{"compound": "In-Ga-Zn oxide (amorphous, 1:3:6 metal atomic ratio)", "system": "O atom (neighbours Zn at 2.03 Å (which has 4 O), In at 2.08 Å (5 O), Zn at 2.09 Å (5 O), In at 2.20 Å (6 O)), defect-free, quenched sample 5, 1 eV broadening, energy scale calibrated to ZnO's measured peak", "method": "r2SCAN with half a core hole", "remark": "not checked against measurements; a learned potential made the glass", "peak cross-section of the O K-edge absorption (1st of 2 peaks) [Mb]": 1.00, "peak cross-section of the O K-edge absorption (2nd of 2 peaks) [Mb]": 0.88}